clean W(110), reaction HfCl4 → HfCl3* + Cl* at a full inhibitor layer of ethanethiol (bound by EtSH → C2H5S* + ½ H2; 6.1 per nm²), 1.48 nm² of surface per supercell by r²SCAN+rVV10 (remark: an unconfirmed saddle; other bonds change too; the inhibitors move aside, over an unknown barrier) → transition-state Bader charge of the reacting W atom 0.27 e, transition-state Bader charge of the reacting Hf atom 2.34 e, transition-state Bader charge of the reacting Cl atom -0.70 e
ruthenium thermal ALD on the Ru(0001) surface by alternating RuOF₄ and CH₃CH₂OH pulses, doses: 10 Pa for 2 s then 100 Pa for 10 s, with 5 s purges by a mean-field microkinetic model on r²SCAN+rVV10//rev-vdW-DF2 (worse than guessing on published processes) (remark: this model missed its lab check; no growth of Ru; that may be false, as this functional puts deposition too far uphill) → net Ru atom uptake per ALD cycle at 100 °C 0.00 atoms/nm²
an extra Pb atom in amorphous SiO2, charge 0, mean over cells' lowest sites by HSE06 on r²SCAN geometries (remark: not checked against measurements; a learned potential made the glass) → formation energy with μ_Pb set to the energy of an isolated Pb atom -0.11 eV
wurtzite GaN (P63mc), Fe on Ga's site next to a vacancy of N, charge 0, spin 2, about Cs symmetry, nucleus: N with 3 Ga at 1.91 to 1.94 Å and 1 Fe at 2.02 Å, 2.02 Å from the atom with the most spin, mean of 2 alike by HSE06 → ¹⁴N principal hyperfine coupling constant (smallest in magnitude) 2.03 MHz, nitrogen-14 hyperfine interaction tensor eigenvalue with the middle absolute value 2.64 MHz, A(¹⁴N) principal value (largest in magnitude) 3.94 MHz, part of the ¹⁴N hyperfine constant a_iso due to core-electron spin polarization -0.58 MHz
gaseous MnO⁺, quintet, cation of: manganese monoxide by PBE0-D3(BJ)//ωB97X-D3(BJ) → septet electronic energy relative to the quintet 0.48 eV
InGaZnO₄ (P2/m), Cr incorporated on the Ga sublattice, Ga and Zn ordered in rows, charge 0, spin 3/2, about Cs symmetry, nucleus: Ga with 5 O at 1.90 to 2.14 Å, 3.06 Å from the atom with the most spin by DD-PBE0 on HSE06 geometries (remark: the isotropic part lacks core polarization) → ⁶⁹Ga isotropic hyperfine coupling 27.7 MHz, axial hyperfine coupling constant b of ⁶⁹Ga (with A∥ = a + 2b) 1.14 MHz
the reaction Co(iPr-amd)2* → Co(iPr-amd)* + iPr-amd* on Co(0001), iPr-amd: N,N'-diisopropylacetamidinate by r²SCAN+rVV10//rev-vdW-DF2 (remark: the same calculation in rev-vdW-DF2 missed its lab check; may be bound too weakly, as this method favours another spin; DFT didn't follow the whole path) → forward activation barrier from the adsorbed reactant 0.50 eV, transition-state energy relative to the gas-phase reactant -2.61 eV
substitutional defect Mg_Ga in an unsupported GaS sheet one monolayer thick by rev-vdW-DF2 (remark: such values missed their lab check) → E(+/0) - E_VBM 0.31 eV, E_CBM - E(+/0) 2.12 eV, (+1/0) charge transition level relative to the vacuum level -6.13 eV, E(0/−) - E_VBM 0.91 eV, E_CBM - E(0/−) 1.52 eV, (0/-1) charge transition level relative to the vacuum level -5.54 eV
gas-phase reaction [Hf(SH)4]2 → 2 Hf(SH)4 by a collision-limit estimate on CCSD(T)//PBE0-D3(BJ) (remark: not checked against measurements) → log₁₀ of the upper-bound high-pressure-limit rate coefficient in s⁻¹ at 200 °C 5.3, log₁₀ of the upper-bound high-pressure-limit rate coefficient in s⁻¹ at 300 °C 8.0, log₁₀ of the upper-bound high-pressure-limit rate coefficient in s⁻¹ at 400 °C 9.8
InP, Ga incorporated on the In sublattice, uncharged by PBEsol → Ga self-force constant (same in all directions) 8.5 eV/Å²
CuAl₂ (I4/mcm) by r2SCAN → formation energy from the elements -0.16 eV atom⁻¹ [measured: formation enthalpy -40.2 kJ/mol (θ)]
In at the Σ11 (332)[1-10] symmetric tilt grain boundary in bcc Mo, one solute atom per 0.93 nm² by r2SCAN (remark: only its sign was checked against measurements) → Rice-Wang embrittlement energy per solute atom, signed negative for embrittlers and positive for cohesion enhancers, solute not redistributed after cleavage -1.13 eV, change in ideal work of separation per area, solute remaining where cleavage leaves it -0.19 J/m2
LuPt₂Si (Pnma), r²SCAN geometry, cell setting with c < b < a by LAK → a-axis ρ₀λ figure of merit in the constant-mean-free-path approximation 36.0 ×10⁻¹⁶ Ω m², b-axis ρ₀λ figure of merit in the constant-mean-free-path approximation 18.8 ×10⁻¹⁶ Ω m², resistivity–mean free path product for transport along c, constant-λ approximation 18.1 ×10⁻¹⁶ Ω m², ρ0λ from the directionally averaged conductivity in the constant-mean-free-path approximation 22.0 ×10⁻¹⁶ Ω m²
TiSi₂ (Fddd), freestanding 0.64 nm (001) film, a < b < c, 3 atomic layers thick by r2SCAN (remark: not checked against measurements) → excess energy with respect to bulk at 0 K 0.554 eV atom⁻¹, effective surface energy γ_eff at 0 K (excess energy per nominal area) 2.03 J/m2
gas-phase dissociative ionization e⁻ + PHMe2 → PHMe + CH3⁺ + 2 e⁻ by PBE0-D3(BJ)//ωB97X-D3(BJ) (remark: not checked against measurements) → thermodynamic energy threshold E_thr at 0 K 12.98 eV
Ni(PF₃)₂(ads) → Ni(PF₃)(ads) + PF₃(ads) on mixed-terminated (Ni/Si) NiSi(111) by optB88-vdW//rev-vdW-DF2 (remark: the same calculation in rev-vdW-DF2 missed its lab check) → forward activation barrier from the adsorbed reactant 0.38 eV